Calculated properties

Q: What does r2SCAN+rVV10//rev-vdW-DF2 give for adsorbed Ru(acac)2(CO)2 → adsorbed Ru(CH3C(O)CHC(CH2)O)(acac)(CO)2 + adsorbed H on Ru(10-15) pre-covered by CO at 5.9 nm⁻² (1.69 nm² cell, acac: acetylacetonate) (remark: the same calculation in rev-vdW-DF2 missed its lab check on clean surfaces' barriers; it binds differently on the clean surface)?
A: The transition-state destabilisation relative to the clean surface, both energies referenced to the gas (positive = less stable) is 0.84 eV.

Task: estimate the r2SCAN+rVV10 result for a free-standing (0001) film of hexagonal La2O3, space group P-3m1, 4 cation layers thick (indexed on a 3.9 × 3.9 × 6.1 Å cell, 2×2 cell, with 2 × (O added as a peroxide) on each face per 53 Å² cell) (remark: not checked against measurements).
Answer: tensile surface stress along the 7.86 Å in-plane lattice vector (compression negative) 1.90 N/m, transverse surface stress (90° to the 7.86 Å cell axis, tensile > 0) 0.40 N/m and magnitude of the surface shear stress along the 7.86 Å cell edge 0.36 N/m

Task: estimate the rev-vdW-DF2 result for H2 adsorbed on Al-terminated γ-TiAl(110) precovered with 17.5 Al per nm² (1.37 nm² cell) (remark: an adsorbed state may be short-lived).
Answer: net adsorbate charge (Bader partitioning of the electron density) -0.02 e, adsorbate-induced work function change -0.01 eV and ω_max of the adsorbate (harmonic) 4277 1/cm

Q: What does HSE06 ΔSCF on r2SCAN geometries give for the nearest metal to an H on metal at interstitial H (charge -1) in amorphous Ga2O3 (remark: not checked against measurements; a learned potential made the glass; some sites aren't minima in HSE06; some sites include a lasting rearrangement of the glass; most sites probably have a lower form)?
A: The 1σ scatter in ΔE_B(Ga 2p) over 33 sites where the atom is Ga is 0.25 eV.

Q: What does r2SCAN on HSE06 geometries give for Mn at the Ga position next to interstitial Be (Mn_Ga–Be_i) in wurtzite GaN in P63mc (charge +1, spin 5/2, about Cs symmetry, nucleus: Ga with 4 N at 1.91 to 2.00 Å and 1 Be at 2.61 Å, 3.49 Å from the atom with the most spin, mean of 2 alike) (remark: the isotropic part lacks core polarization; in a test radical the isotropic part was over 25% off the all-electron value)?
A: The gallium-69 contact hyperfine constant is 8.22 MHz and the dipolar hyperfine coupling T(⁶⁹Ga) (A∥ = A_iso + 2T) is 0.63 MHz.

Task: estimate the BEEF-vdW on rescaled rev-vdW-DF2 geometries result for surface-bound atomic chlorine on rhodium (111) (1.8 Cl atoms/nm², most stable site) (remark: the same calculation in rev-vdW-DF2 missed its lab check on pure metals).
Answer: energy of HCl(g) → adsorbed Cl + ½ H2(g), negative if exothermic -1.09 eV

Q: What does DFT (r2SCAN) give for C at the O position next to interstitial K (C_O–K_i) in alpha-quartz SiO2 in P3221 (net spin 2 μB at charge +1 and 1 μB at charge 0, in a metastable form at charge 0) (remark: such values missed their lab check)?
A: The spectral width of the emission at T = 0 K (h⁺ capture, initial q = 0) is 0.62 eV.

Task: estimate the HSE06-D3(BJ)//r2SCAN+rVV10 result for the reaction O-H* + MoO2Cl2 → O-MoO2Cl* + HCl (first ligand exchange) on hydroxylated monoclinic HfO2(-111), with 2.3 terminal OH, 2.3 bridging OH and 2.3 H2O per nm² (1.31 nm² cell) (remark: other bonds change too; the saddle covers only part of the step).
Answer: computed thin-slab E_g at the TS including surface states 2.48 eV

Q: What does PBEsol on HSE06 geometries give for O on P's site next to O on P's site in zinc-blende InP in F-43m (charge +1, spin 1/2, about Cs symmetry, nucleus: P with 4 In at 2.56 to 2.63 Å, 4.46 Å from the atom with the most spin, mean of 2 alike) (remark: this charge is never the stable one; the isotropic part lacks core polarization; in a test radical the isotropic part was over 25% off the all-electron value)?
A: The ³¹P Fermi contact hyperfine constant is 34.9 MHz and the ³¹P anisotropic hyperfine coupling constant b (A∥ = a + 2b) is 5.48 MHz.

Q: What does transition-state theory on r2SCAN+rVV10 give for one W adatom on strained Cu(110) (ε_xx = ε_yy = +3%) (remark: not checked against measurements; the adatom is metastable, as it's lower once it enters or rearranges the surface; functionals disagree on its spin; the prefactor is assumed, and may be tenfold off)?
A: The per-path rate constant for adatom exchange with a surface atom at 25 °C is 1.6e+10 s⁻¹ and the per-path rate constant for adatom exchange with a surface atom at 100 °C is 4.3e+10 s⁻¹.

Task: estimate the HSE06 ΔSCF on r2SCAN+rVV10 geometries result for a C atom (in C12H33HfN4; bonded to 3 H and N; C-N 1.48 Å) of reacted Hf(NEtMe)4 (turned into C12H33HfN4 (with H from the slab, on O)) on hydroxylated bixbyite In2O3(111) surface with 3.4 bridging OH groups per nm² (coverage 0.56 per nm²) (remark: its lab check passed, but had no case like this; other products may be lower).
Answer: E_B(C 1s) (adsorbate-free surface E_vac = 0, calibrated to one experimental line) 290.65 eV

Q: What does DFT-LDA give for polar orthorhombic (Pca21) HfO2 with Ti on 6.25% of the cation sites (clamped to the polar phase's (111) plane at -2% biaxial strain, in its own lowest orientation, one quasi-random Hf30Ti2O64 cell) (remark: not checked against measurements)?
A: The energy referenced to the polar Pca21 film is -0.4 meV per formula unit.